First-principles data

Compound & Symmetry & Case & Method & Result \\
\hline
Li6VBr4Cl4 & I4/mmm & - & r2SCAN & average volume per atom 19.8 Å^3/atom \\
Ti2SiGe & P2/m & Sb substituting for Ge, under +1.5% of biaxial strain in the (001) plane (on the ordered crystal's own axes), 1 in 6 & PBEsol & density of electronic states g(E) within roughly 0.4 eV on either side of the Fermi level 0.663 states/eV per atom \\